At the r2SCAN level, the 11 O atoms (those within 4 Å of the defect) at an O vacancy (charge +2; the missing O was bonded to 2 In and 1 Ga; nearest metals In at 2.2 Å, Ga at 2.9 Å, Zn at 3.2 Å, In at 3.4 Å and Ga at 3.8 Å) in amorphous 2:1:1 indium-gallium-zinc oxide (remark: not checked against measurements; a learned potential made the glass; without the cell's charged background, about 0.2 eV higher per unit of positive charge) shows an initial-state ⟨E_B(defect) − E_B(no defect)⟩ for the O 1s level of the same atoms of -0.02 eV.

At the r2SCAN level, the 11 O atoms (those within 4 Å of the defect) at interstitial H (charge -1; as H on metal; nearest metals Zn at 1.7 Å, Zn at 1.8 Å, Zn at 1.9 Å, Ga at 3.1 Å and Ga at 3.5 Å) in amorphous Ga-Zn oxide (Ga:Zn = 2:1) (remark: not checked against measurements; a learned potential made the glass; usually not the lowest form at this charge; includes a lasting rearrangement of the glass; without the cell's charged background, about 0.2 eV higher per unit of positive charge) shows an initial-state ⟨E_B(defect) − E_B(no defect)⟩ for the O 1s level of the same atoms of 0.15 eV.

According to r2SCAN, the 12 non-hydroxyl O atoms (those within 4 Å of the defect) at interstitial H (charge +1; as a hydroxyl; nearest metals In at 2.6 Å, In at 2.7 Å, In at 2.7 Å, Ga at 2.9 Å and In at 3.0 Å) in amorphous 10:1:1 indium-gallium-zinc oxide (remark: not checked against measurements; a learned potential made the glass; without the cell's charged background, about 0.2 eV higher per unit of positive charge) has an initial-state ⟨E_B(defect) − E_B(no defect)⟩ for the O 1s level of the same atoms of 0.11 eV.

According to r2SCAN, the 11 O atoms (those within 4 Å of the defect) at an O vacancy holding one H (charge -1; as H on metal; the missing O was bonded to 1 In, 1 Ga and 1 Zn; nearest metals Zn at 1.8 Å, In at 2.4 Å, Ga at 2.8 Å, In at 2.9 Å and Zn at 3.0 Å) in low-density non-crystalline InGaZnO4 (mass density 5.53 g/cm³) (remark: not checked against measurements; a learned potential made the glass; metals trap two of the electrons, and in HSE06 such forms are almost never as stable as charge +1; includes a lasting rearrangement of the glass; without the cell's charged background, about 0.2 eV higher per unit of positive charge) has an initial-state ⟨E_B(defect) − E_B(no defect)⟩ for the O 1s level of the same atoms of -0.01 eV.